According to rev-vdW-DF2, atomic F adsorbed on Al-terminated Al3Ta(110) precovered with 9.3 C per nm² (1.4 nm² cell) (remark: the surface itself rearranges; the layer rearranges into a lower form than its reference; the search may have missed a lower arrangement of the layer; may include a further rebuilding of the surface) has an adsorption-induced work function change of -0.10 eV and a harmonic ν$_{max}$ of the adsorbate of 406 cm^-1.